Calculated properties

When a Ga atom (bonded to 5 O; to 4 O without the defect; 3.20 Å from the defect) at an O vacancy (charge +2; the missing O was bonded to 2 In, 1 Ga and 1 Zn; nearest metals In at 2.5 Å, Zn at 2.5 Å, In at 2.6 Å, Ga at 3.1 Å and Ga at 3.1 Å) in amorphous In-Ga-Zn oxide (In:Ga:Zn = 3:2:1) is calculated with r2SCAN (remark: such values missed their lab check; a learned potential made the glass), the C_Q (e²qQ/h) of ⁷¹Ga is -18.5 MHz and the asymmetry parameter of the nuclear quadrupole interaction is 0.84.
We ran r²SCAN+rVV10 on the band of the bend of OH bonded to Hf and In (the lower in wavenumber of 2 such; one mode per cell) at the reacting site before the step O-H* + O-HfCl3* → (O)2HfCl2* + HCl (earlier: HfCl4 binds at O-H and loses Cl as HCl) on amorphous InGaZnO4 with 6.9 OH/nm² (simulation cell of 1.2 nm²) (remark: not checked against measurements; one small patch, and a learned potential made the glass) and found that its IR intensity per cell from the dynamic dipole normal to the surface is 58 km/mol.
We ran LDA on K/Nb co-doped perovskite CaTiO3 (1 K_Ca + 1 Nb_Ti per 8 f.u.) (single stress-free SQS, space group P1, pseudocubic axes a ≤ b ≤ c, single-domain response at 0 K and constant strain) (remark: the same calculation in r2SCAN+rVV10 missed its lab check; the perovskite cell's tilts and polarity may come from its cation order; the cell is polar, so this may be a frozen ferroelectric's response; r2SCAN+rVV10 overestimates undoped CaTiO3's permittivity) and found that its mean static relative permittivity is 257, its a-axis static dielectric constant is 172, its static permittivity ε_b is 489 and its zero-frequency relative permittivity for E ∥ c is 109.
When polar orthorhombic HfO2 (space group 29) with cation-site Nd at 6.25% and compensating O vacancies on 1.56% of the O sublattice (+2% biaxially strained (111) film, disorder represented by a single Hf30Nd2O63 SQS, concerted polarization flip via Pbcm as the oxygens pass between cations from one side of their plane to the other) is calculated with LDA (remark: the same calculation in r2SCAN+rVV10 missed its lab check; real films switch at far lower fields), the intrinsic coercive field from the maximum slope of the switching path, forward is 20.6 MV/cm and the intrinsic coercive field for backward switching, from the steepest slope of the energy path is 19.2 MV/cm.
When a free-standing (011) film of 8 cation layers cut from non-polar orthorhombic (Pbcn) HfO2 (indexed on a 4.9 × 5.7 × 5.2 Å cell, with 2 H2O taken up on each face per 38 Å² cell) is calculated with r²SCAN+rVV10 (remark: this method missed its lab check), the surface energy γ (mean of both faces, relative to the crystal and free H2O at 0 K) is 0.49 J m⁻² and the integral adsorption energy per H2O, starting from the uncovered film (negative for exothermic uptake) is -1.872 eV.
We ran RPBE//r²SCAN+rVV10 on the reaction O-H* + O-Mn(iPr-amd)* → (O)2Mn* + HiPr-amd (later ligand exchange; following O-H* + Mn(iPr-amd)2 → O-Mn(iPr-amd)* + HiPr-amd; the grafted Mn is bonded to one O and one OH of the surface; iPr-amd = N,N'-diisopropylacetamidinato) on amorphous SiO2 with 4.1 OH/nm² (surface supercell of 1.45 nm²) (remark: not checked against measurements; a second program differs on some of this step's energies; one patch of a glass that a learned potential made) and found that its overall reaction energy, products separated is -0.07 eV, its reaction energy ΔE before by-product desorption, products adsorbed is -0.41 eV and its energy needed to release the adsorbed product into the gas phase is 0.34 eV.
We ran HSE06 on an O vacancy near the interface of amorphous ZrO2 on amorphous SiO2 (1.4 Å into the amorphous SiO2 from interface 2, at a site bonded to 2 Si + 1 Zr) (remark: one site in one model; one charge is only metastable; not converged with the cell's size; this method missed its lab check) and found that its 0/-1 CTL referenced to the VBM of amorphous ZrO2 is 5.17 eV, its trap level (0/-1) below E_C of a-ZrO2 is -0.11 eV, its 0/-1 CTL referenced to the VBM of amorphous SiO2 is 5.64 eV and its trap level (0/-1) below E_C of a-SiO2 is 1.83 eV.
We ran binary-encounter-Bethe (BEB) theory on Hartree-Fock orbitals with an ωB97M-V threshold on gaseous Hf(NEtMe) (name: (ethylmethylamido)hafnium) (remark: not checked against measurements) and found that its total electron-impact ionization cross section at 8 eV is 1.43 Å² and its total electron-impact ionization cross section at 10 eV is 3.00 Å².
When the gas-phase dissociative ionization e⁻ + TeCl(OSiMe3) → Te(OSiMe3)⁺ + Cl + 2 e⁻ is calculated with B2GP-PLYP-D3(BJ)//ωB97X-D3(BJ) (remark: not checked against measurements), the reaction threshold energy from thermochemistry at 0 K is 10.47 eV.
When Fe adatom on free-standing 1H-MoSe2 monolayer with a MoSe_6 vacancy, one Mo removed with all six nearest Se is calculated with RPBE on r²SCAN+rVV10 geometries (remark: the same calculation in r2SCAN+rVV10 missed its lab check; the empty opening is metastable; a lower state that displaces an atom of the sheet isn't counted), the E_ads at the most favorable site, referenced to the isolated atom, positive for binding is 5.08 eV and the most favorable site energy, adatom on the perfect sheet as reference is -3.91 eV.
We ran transition-state theory on PBEsol on a lone W adatom on the Mn-alloyed Mo(110) surface, with Mn in 25% of top-layer sites (remark: not checked against measurements; the added element's arrangement is assumed) and found that its hopping rate per path in the easiest direction at 25 °C is 1.2e-10 s⁻¹, its hopping rate per path in the easiest direction at 100 °C is 3.5e-06 s⁻¹, its hopping rate per path in the easiest direction at 250 °C is 0.43 s⁻¹ and its hopping rate per path in the easiest direction at 400 °C is 290 s⁻¹.
When a Si dangling bond (backed by two Si and one Ge) with B in place of the Si near the interface of SiO2 on Si0.5Ge0.5(001) strained to Si (depth in Si0.5Ge0.5 = 0.8 Å, relative to interface 2) is calculated with HSE06 (remark: one site in one model; this method missed its lab check), the Fermi contact coupling of 11B at the atom carrying the most spin, charge state -1 is 57.8 MHz.
When a Si atom (in C2H6ClSi; bonded to 2 C and Cl, and to C of the surface) of reacted SiMe3Cl (split into C2H6ClSi (on C and Si) and CH3 (on Si)) on clean (11-20) surface of the 4H polytype of SiC (surface coverage 0.93 nm⁻²) is calculated with r²SCAN+rVV10 (remark: other products may be lower), the Si–C bond length is 1.86 Å, the Si–Cl bond length is 2.20 Å, the length of the Si-C bond to the substrate is 1.86 Å and the height h above the top non-H atom of the adsorbate-free slab is 1.8 Å.
When a Pbcn Hf0.5Zr0.5O2 (101) slab in vacuum (12 cation layers) (indices defined for lattice constants 4.9, 5.7, 5.2 Å, hafnium and zirconium occupying alternate planes, nothing adsorbed) is calculated with r²SCAN+rVV10 (remark: not checked against measurements; it may have no barrier to the lower form; only metastable), the surface energy γ (mean of both faces) is 1.79 J m⁻², the ΔE_tot w.r.t. the bulk P21/c phase is 512.1 meV per cation, the ΔE above the lowest-energy configuration found for the same film is 27 meV per cation and the magnitude of the vacuum-level offset between the two faces is 0.07 eV.
We ran RPBE ΔSCF on r²SCAN+rVV10 geometries on a C atom (bonded to 3 H and C; 4.0 Å above the adsorbate-free surface's top heavy atom) of intact adsorbed iPrOH on clean NiAl(110) slab (surface coverage 1.08 nm⁻²) (remark: not checked against measurements; the hole is probably overscreened in this small cell; a charge-transfer final state, so the main line may lie higher) and found that its core-level C 1s binding-energy shift (relative to C bonded to 3 H and C in gaseous iPrOH, a mean over 2 such atoms, after adding the adsorbate-free surface's work function) is -0.01 eV.
When an O atom (bonded to 3 Ga; 3.74 Å from the defect) at an O vacancy (charge 0; the missing O was bonded to 3 In and 1 Ga; nearest metals Ga at 1.6 Å, In at 1.8 Å, In at 2.6 Å, In at 2.7 Å and Ga at 3.2 Å) in amorphous phase of In-Ga-Zn-O with 1:4:1 cation stoichiometry is calculated with r2SCAN (remark: such values missed their lab check; a learned potential made the glass), the C_Q(¹⁷O) is 4.09 MHz and the asymmetry parameter of the nuclear quadrupole interaction is 0.57.
When an O atom (bonded to 2 In, 1 Ga and 1 Zn; 3.06 Å from the defect) at interstitial H (charge -1; as a hydroxyl; nearest metals Ga at 2.5 Å, In at 2.7 Å, In at 3.0 Å, Ga at 3.1 Å and Zn at 3.1 Å) in amorphous phase of In-Ga-Zn-O with 1:2:1 cation stoichiometry is calculated with r2SCAN (remark: such values missed their lab check; a learned potential made the glass; it may ionize in a larger cell; metals trap two of the electrons, and in HSE06 such forms are almost never as stable as charge +1), the C_Q(¹⁷O) is -1.94 MHz and the asymmetry parameter of the nuclear quadrupole interaction is 0.61.
When an ordered monolayer of the thiol C11H25NS (R-SH → RS* + H*, R = 11-aminoundecyl, H* on a surface anion) on bare ZnO(10-10) in the wurtzite structure (Γ = 2.98 molecules nm⁻², 1/cell) is calculated with BEEF-vdW on rev-vdW-DF2 geometries (remark: this kind of calculation missed its lab check; such changes were mostly too negative), the vacuum level shift ΔE_vac on coating, excluding band bending is -0.82 eV.
We ran PBEsol + Landauer transport on Al at the symmetric Σ9 (114)[1-10] tilt GB in Ir (fcc) (sitting substitutionally on Ir positions, solute excess counted as 0.8 solute atoms per nm²) (remark: the same calculation in r2SCAN missed its lab check on pure metals' clean boundaries; a lower structure may exist; may not be converged) and found that its change in specific resistance relative to the clean grain boundary is 0.026 fΩ m², its RA is 0.569 fΩ m², its mean electron reflectivity is 54.0 % and its ballistic Landauer conductance per unit area is 0.9488 ×10¹⁵ S/m².
We ran rev-vdW-DF2 on one Zn atom filling a single Ti vacancy 3.8 Å beneath the Si/Ti-terminated (0001) facet of Ti5Si3 and found that its height of Zn relative to the top atomic plane of the clean surface is -3.79 Å, its Zn off-centering distance is 0.06 Å, its nearest Zn–Si separation is 2.60 Å, its nearest Zn–Ti separation is 2.60 Å, its Zn Bader charge is -0.06 e and its maximum relaxation distance of any host atom is 0.03 Å.
When the C-vacancy pair (C(N)–Va(Al)) in wurtzite AlN (spin magnetic moments of 0 and 1 μB in charge states +2 and +1, respectively) is calculated with HSE06 + one-dimensional multiphonon theory (remark: it has rearranged away from the named sites; the same atoms are lower as another defect; one charge is never the lowest (negative U); an unsure charge correction; other routes probably dominate; such values missed their lab check badly, and real capture can be far faster), the direct multiphonon electron capture cross-section at room temperature, charge state +2 is 1.1e-20 cm², the direct multiphonon electron capture cross-section at 150 K, charge state +2 is 1.5e-20 cm², the direct multiphonon electron capture cross-section at 450 K, charge state +2 is 1.6e-20 cm², the C_n (300 K, direct multiphonon capture, defect charge q = +2 before capture) is 2.3e-13 cm³/s and the E_a of the electron capture cross section around 300 K, defect initially in charge state +2 is 0.01 eV.
When Cu transport along the Σ11 (332)/[1-10] symmetric tilt grain boundary in face-centred cubic Al is calculated with RPBE (remark: the same calculation in r2SCAN missed its lab check), the excess energy of Cu on a substitutional site over the most favorable Cu configuration there is 0.17 eV, the energy of the Cu–vacancy pair on the Al lattice sites above the Cu ground-state configuration there is 0.43 eV and the relative energy of the Cu interstitial or interstitialcy, referenced to the most stable Cu state there is 0.00 eV.
When a N antisite on the B site in h-BN (at the measured lattice, charge -1, spin 1/2, about Cs symmetry, nucleus: N with 2 B at 1.38 Å, 2.19 Å from the atom with the most spin) is calculated with r²SCAN on HSE06 geometries (remark: a lower, rearranged state exists), the integrated spin magnetization in the atom's Voronoi volume is 0.182 electrons.
We ran RPBE on FeAl (space group Pm-3m) (under uniaxial tension along [111], all other stress components relaxed) (remark: past the first instability in r2SCAN) and found that its true axial stress σ_t under 32.5% tensile strain is 25.3 GPa.
When an ordered monolayer of the carboxylic acid C13H23F3O2 (R-COOH → RCOO* + ½ H2, R = 12,12,12-trifluorododecyl) on bare Ta(110) (4.35 molecules per nm², 1 per cell) is calculated with r²SCAN+rVV10 on rev-vdW-DF2 geometries (remark: this kind of calculation missed its lab check; such changes were mostly too negative; a carboxylate has bent over, and binds through its carbon too), the WF shift vs. uncoated substrate is -0.51 eV.
We ran r²SCAN ΔSCF on r²SCAN+rVV10 geometries on a C atom (bonded to 3 H and C) of intact adsorbed acetic acid on bare α-Al2O3 (1-102) substrate (surface coverage 0.82 nm⁻²) (remark: at best metastable, as a reacted form is lower) and found that its BE(C 1s) relative to E_vac of the surface prior to adsorption (single-line experimental calibration) is 290.50 eV.
We ran r2SCAN on silicon impurity at the CSL Σ9 (114)[1-10] symmetric tilt boundary in fcc copper (solute on the Cu site 1.0 Å away from the interface plane, boundary area of 1.08 nm² per solute atom) (remark: this method missed its lab check) and found that its energy of the segregated solute minus that of the solute on a substitutional site in bulk Cu is -0.03 eV.
We ran r2SCAN on substitutional F on the O site in amorphous Ga-Zn-O (Ga:Zn = 1:1) (for the +1 charge state, with F as a fluoride anion, coordinated to Ga at 2.01 Å, Ga at 2.01 Å, Zn at 2.37 Å) (remark: a learned potential made the glass; a lower form exists) and found that its Bader charge of that F is -0.81 e.
We ran HSE06 on a vacancy on the Ga site near the interface of Al2O3 and In0.5Ga0.5As (110) (9.1 Å into the In0.5Ga0.5As from interface 2, the lower (110) face of In0.5Ga0.5As against Al2O3, at a site bonded to 4 As, Fermi level at the VBM of In0.5Ga0.5As, against α-Ga) (remark: one site in one model; a hybrid's energy for a metal is a doubtful reference; not checked against measurements) and found that its E_f (q = -1) is 4.10 eV, its E_f (q = -2) is 4.34 eV and its E_f (q = -3) is 4.72 eV.
We ran rev-vdW-DF2 on SiH3 on the Si-terminated (110) surface of Mo3Si precovered with 4.4 Cl/nm² (A = 1.35 nm²) (remark: this method missed its lab check on clean surfaces) and found that its ΔE_form (ref. SiH4(g) and H2(g)) is -1.34 eV and its change in E_ads with respect to the pristine surface (positive = less strongly bound) is -0.16 eV.
We ran r2SCAN on an O atom (bonded to 4 Zn; 3.10 Å from the defect) at interstitial H (charge -1; as H on metal; nearest metals Zn at 1.7 Å, In at 2.0 Å, Zn at 2.7 Å, In at 2.8 Å and Zn at 2.9 Å) in a-InZnO (In:Zn = 1:2) (remark: not checked against measurements; a learned potential made the glass; usually not the lowest form at this charge; includes a lasting rearrangement of the glass; without the cell's charged background, about 0.2 eV higher per unit of positive charge; with the core hole its sign may differ) and found that its initial-state O 1s binding energy relative to the average for oxygen in the defect-free film is -0.33 eV and its initial-state chemical shift of the O 1s XPS binding energy from the same atom's defect-free value is -0.19 eV.
We ran r2SCAN on diffusion of the pair of substitutional Ti and a vacancy on Rh sites along the Σ5 (310)[001] symmetric tilt grain boundary in CsCl-type RhAl (remark: not checked against measurements; a path might leave an antisite behind; may depend on the cell's width) and found that its migration energy barrier in the [1-30] direction is 4.61 eV.